Within LDA, cubic ordered Ba₀.₅Sr₀.₅HfO₃ [Fm-3m] is found to have a formation enthalpy of -3.80 eV/atom.
monoclinic CdZnSiO₄ [P2/m] was studied in LDA (remark: doubtful: it includes the strain energy of another functional's geometry), where its formation enthalpy equals -2.08 eV/atom.
Within HSE06, tetragonal CaHgZnSi₂ [I-4m2] is found to have a formation enthalpy of -0.16 eV/atom.
Mg3LuTe4 [Cmmm] was studied in r2SCAN, where its formation enthalpy equals -1.03 eV/atom.
tetragonal Ba₂TiNbO₆ [P4/mmm] was studied in SevenNet-l3i5 (machine-learned potential), where its formation enthalpy equals -2.93 eV/atom.
monoclinic LiH₃NBr [P2₁] was studied in MACE-MPA-0+D3(BJ) (machine-learned potential), where its formation enthalpy equals -0.97 eV/atom.
Within BEEF-vdW, In2B2As3Sb [Fmm2] (remark: doubtful: it includes the strain energy of another functional's geometry) is found to have a formation enthalpy of 0.29 eV/atom.
Within rev-vdW-DF2, LaPdAl [P-6m2] is found to have a formation enthalpy of -0.74 eV/atom.
monoclinic ZrTeS₄ [P2/m] was studied in r2SCAN+rVV10 (remark: doubtful: it includes the strain energy of another functional's geometry), where its formation enthalpy equals -0.92 eV/atom.
orthorhombic Ba₂CdBi₂ [Cmc2₁] was studied in HSE06, where its formation enthalpy equals -0.92 eV/atom.
cubic Cd₃MgO [Pm-3m] was studied in PBEsol, where its formation enthalpy equals -0.11 eV/atom.
Within SCAN, tetragonal Pb₅Bi₂O₂ [P4/mmm] is found to have a formation enthalpy of -0.44 eV/atom.
Within r2SCAN, monoclinic CuZnGaSe₃ [Cc] is found to have a formation enthalpy of -0.65 eV/atom.
tetragonal Mn₇Sn [I4/mmm] was studied in r2SCAN (remark: not the ground state; doubtful), where its formation enthalpy equals -0.01 eV/atom.
monoclinic Zr₆C₃N [C2] was studied in HSE06, where its formation enthalpy equals -1.05 eV/atom.
Within SevenNet-l3i5 (machine-learned potential), tetragonal LiZr₄TiGe₄ [P4/m] is found to have a formation enthalpy of -0.73 eV/atom.
rhombohedral In₂Ga₅N₅Sb₂ [R3m] was studied in r2SCAN, where its formation enthalpy equals -0.15 eV/atom.
Within r2SCAN, tetragonal LaFe₂AlO₆ [P4/mmm] is found to have a formation enthalpy of -1.89 eV/atom.
Within MACE-MPA-0 (machine-learned potential), orthorhombic ordered Cs₂PdTe₁.₅Se₀.₅ [Cmc2₁] (Cm-ordered, unlike-pair fraction 50%) is found to have a formation enthalpy of -0.84 eV/atom.
monoclinic AuPTe₂ [Pm] was studied in r2SCAN+rVV10 (remark: doubtful: it includes the strain energy of another functional's geometry), where its formation enthalpy equals 0.15 eV/atom.
monoclinic In₅Te₆ [C2/m] was studied in r2SCAN, where its formation enthalpy equals -0.40 eV/atom.
Within PBEsol, orthorhombic Ni₄InSn₂Sb [Pmm2] is found to have a formation enthalpy of -0.19 eV/atom.
orthorhombic Ni₃Cd [Pmm2] was studied in PET-OMat-S (machine-learned potential), where its formation enthalpy equals 0.17 eV/atom.
Within r2SCAN, rhombohedral ordered Cd₀.₇₅Hg₀.₂₅Te [R3m] is found to have a formation enthalpy of -0.47 eV/atom.
Within SevenNet-l3i5 (machine-learned potential), monoclinic Ga₃Al₂N₃P₂ [Cm] is found to have a formation enthalpy of -0.49 eV/atom.
tetragonal LaCu₂O₄ [I4₁/a] was studied in MACE-MPA-0 (machine-learned potential), where its formation enthalpy equals -1.80 eV/atom.
tetragonal NiAg₃ [P4/nmm] was studied in WC (remark: doubtful: it includes the strain energy of another functional's geometry), where its formation enthalpy equals 0.08 eV/atom.
Within BLYP, Cu3VSSe3 [R3m] (remark: doubtful: it includes the strain energy of another functional's geometry) is found to have a formation enthalpy of -0.55 eV/atom.
Cr2GaC MAX phase [P63/mmc] was studied in BLYP, where its formation enthalpy equals -0.11 eV/atom.
TaPd [Pm-3m] was studied in vdW-DF3-opt1, where its formation enthalpy equals -0.02 eV/atom.
trigonal Nb₂Ta₃Mo₄ [P-3m1] was studied in MACE-MPA-0 (machine-learned potential), where its formation enthalpy equals -0.14 eV/atom.
tetragonal Ta₂CrZn [P4/mmm] was studied in RPA@r2SCAN, where its formation enthalpy equals 0.02 eV/atom.